First-principles data

free-standing (010) slab of polar orthorhombic (Pca21) ZrO2 with 6 cation layers, polar axis [001], H2O-covered surfaces (3 H2O/27 Å² each) by r²SCAN+rVV10 (remark: not checked against measurements) => average cation Bader charge in cation layer 1 from the surface (averaged over both surfaces) 2.69 e, average cation Bader charge in cation layer 2 from the surface (averaged over both surfaces) 2.68 e, average cation Bader charge in cation layer 3 from the surface (averaged over both surfaces) 2.68 e
amorphous SiO2 with a surface OH concentration of 4.1 × 10¹⁴ cm⁻², etch step (*O)2SiF(OH) + H2O(g) → (*O)SiF(OH)2 + *OH (H2O breaking the Si-O back bond), reactant-state bonds at one Si centre: r(Si–F) = 1.59 Å, r(Si–O) = 1.59/1.61/1.63 Å, cell area = 1.45 nm² by transition-state theory on HSE06-D3(BJ)//r²SCAN+rVV10 (remark: r2SCAN+rVV10 missed its lab check on barriers; one patch of a glass that a learned potential made; one site of one small amorphous model; the reference surface relaxed to a lower form; the surface is metastable, as it has a lower form) => log10 r (r in s⁻¹ per free site) from the gas phase at 1 Torr, 250 °C -5.5, log10 r (r in s⁻¹ per free site) from the gas phase at 1 Torr, 600 °C -2.5, log10 of the rate constant (s⁻¹) from the adsorbed state at 25 °C -11.7, log10 of the rate constant (s⁻¹) from the adsorbed state at 250 °C -1.6, log10 of the rate constant (s⁻¹) from the adsorbed state at 600 °C 3.8
gas-phase dissociative ionization e⁻ + MoO2Cl(OtBu) → MoOCl(OtBu)⁺ + O + 2 e⁻ by ωB97M-V//ωB97X-D3(BJ) (remark: not checked against measurements) => minimum energy thermochemically required for the reaction at 0 K 14.06 eV
amorphous HfO2 with 6.7 OH per nm², reaction O-H* + HfCp(NMe2)3 → O-Hf(C5H5)(NMe2)2* + HNMe2 (HfCp(NMe2)3 = (cyclopentadienyl)tris(dimethylamido)hafnium) at a full inhibitor layer of acetylacetone (enol) (bound by Hacac + OH* → C5H7O2* + H2O; 3.3 per nm²), less one molecule per cell,, 1.19 nm² cell, gas at 10 Pa by transition-state theory on optB88-vdW//r²SCAN+rVV10 (remark: not checked against measurements; a surface atom is drawn up, over an unknown barrier; an unconfirmed saddle; one patch of a glass that a learned potential made; with estimated vibrations) => log10 of the site-normalised net rate (s⁻¹) at 150 °C, parallel reactions not considered -10.1, log10 of the site-normalised net rate (s⁻¹) at 250 °C, parallel reactions not considered -9.1, log10 of the site-normalised net rate (s⁻¹) at 350 °C, parallel reactions not considered -8.4
hexagonal La2O3 (#164), Si_i, most stable configuration on the diffusion path by r2SCAN (remark: a rival form or path lies close; not checked against measurements) => relaxation volume ΔV_rel of the 0 charge state 31.2 Å^3
CO adsorbed on Ni(111), slab cell with a surface area of 0.85 nm² by RPBE//rev-vdW-DF2 (remark: not checked against measurements) => E_ads per adsorbate at 1.2 nm⁻² (average, negative = bound) -1.48 eV, E_ads per adsorbate at 4.7 nm⁻² (average, negative = bound) -1.45 eV, E_ads per adsorbate at 7.1 nm⁻² (average, negative = bound) -1.41 eV, E_ads per adsorbate at 9.4 nm⁻² (average, negative = bound) -1.36 eV, E_ads per adsorbate at 11.8 nm⁻² (average, negative = bound) -1.11 eV, E_ads per adsorbate at 14.2 nm⁻² (average, negative = bound) -0.85 eV
SrTiO3 (amorphous), reaction Ti-O + H2O → Ti-OH + H-O of one molecule with one Ti-O bond, at a single typical bond 1.87 Å long, where the attacked titanium has 4 Ti–O bonds and the leaving oxygen has 2 O–Ti and 2 O–Sr bonds, the reacting one at 89°, 91° and 136° to the others by rev-vdW-DF2 on r²SCAN+rVV10 geometries (remark: not checked against measurements; a learned potential made the glass; other bonds change too; the search is unsure in glasses with a metal) => energy of the pre-reaction complex relative to the gas-phase molecule and the bare glass 0.21 eV
Si-substituted Pca2₁ Hf0.5Zr0.5O2, 6.25% of cation sites, (111) growth plane, -1% biaxial strain, disorder represented by a single quasi-random Hf15Zr15Si2O64 supercell by r2SCAN (remark: not checked against measurements) => unit-cell parameter a 5.306 angstrom, cell length b 5.000 angstrom, cell length c 5.036 angstrom